{"compound": "OsAgLi2Cl8", "space_group": "No. 2", "method": "r2SCAN+rVV10", "effective mass of electrons [mₑ]": 7.90}
{"compound": "Pb2SiO4", "space_group": "P-1", "method": "r2SCAN meta-GGA", "effective mass of electrons [mₑ]": 0.72}
{"compound": "Sn2PtFeTa2", "space_group": "No. 122", "method": "r2SCAN meta-GGA", "effective mass of electrons [mₑ]": 0.36}
{"compound": "Sn2Na2KCl7", "space_group": "No. 44", "method": "r2SCAN+rVV10", "effective mass of electrons [mₑ]": 0.53}
{"compound": "Rb2PbCuF6", "space_group": "I4/m", "method": "r2SCAN meta-GGA", "effective mass of electrons [mₑ]": 10.00}
{"compound": "AgTe2F11", "space_group": "Ima2", "method": "r2SCAN meta-GGA", "effective mass of electrons [mₑ]": 5.90}
{"compound": "VCoO3", "space_group": "No. 2", "method": "r2SCAN+U", "effective mass of electrons [mₑ]": 9.40}
{"compound": "V3MgI8", "space_group": "No. 12", "method": "r2SCAN+U+rVV10", "effective mass of electrons [mₑ]": 3.70}
{"compound": "CsAgBiBr6", "space_group": "C2", "method": "r2SCAN+rVV10", "effective mass of electrons [mₑ]": 15.00}
{"compound": "MnMgBiO6", "space_group": "No. 2", "method": "r2SCAN meta-GGA", "effective mass of electrons [mₑ]": 1.80}
{"compound": "NpSr2K2O6", "space_group": "No. 12", "method": "r2SCAN meta-GGA", "effective mass of electrons [mₑ]": 28.00}
{"compound": "Cs3RuCl6", "space_group": "C2/m", "method": "r2SCAN+rVV10", "effective mass of electrons [mₑ]": 17.00}
{"compound": "InBiNa2Cl6", "space_group": "No. 146", "method": "r2SCAN+rVV10", "effective mass of electrons [mₑ]": 2.60}
{"compound": "Ba2PbNpO6", "space_group": "C2/m", "method": "r2SCAN meta-GGA", "effective mass of electrons [mₑ]": 3.20}
{"compound": "Rb3TbEr2S6", "space_group": "C2/m", "method": "r2SCAN+rVV10", "effective mass of electrons [mₑ]": 0.53}
{"compound": "ZnAg2Br4", "space_group": "No. 121", "method": "r2SCAN+rVV10", "effective mass of electrons [mₑ]": 0.30}
{"compound": "TiAuS2", "space_group": "No. 194", "method": "r2SCAN meta-GGA", "effective mass of electrons [mₑ]": 1.60}
{"compound": "NbRb2Br6", "space_group": "No. 139", "method": "r2SCAN+rVV10", "effective mass of electrons [mₑ]": 1.50}
{"compound": "Y2PbBr2", "space_group": "No. 166", "method": "r2SCAN+rVV10", "effective mass of electrons [mₑ]": 0.38}
{"compound": "C4H10N4Si", "space_group": "P21", "method": "r2SCAN+rVV10", "effective mass of electrons [mₑ]": 14.00}
{"compound": "BiMgCa2Sb", "space_group": "No. 36", "method": "r2SCAN+rVV10", "effective mass of electrons [mₑ]": 0.32}
{"compound": "Ba2GeP2", "space_group": "No. 14", "method": "r2SCAN+rVV10", "effective mass of electrons [mₑ]": 0.57}
{"compound": "BaAu2F8", "space_group": "I-4", "method": "r2SCAN meta-GGA", "effective mass of electrons [mₑ]": 14.00}
{"compound": "CdCs2GeS4", "space_group": "No. 70", "method": "r2SCAN+rVV10", "effective mass of electrons [mₑ]": 0.91}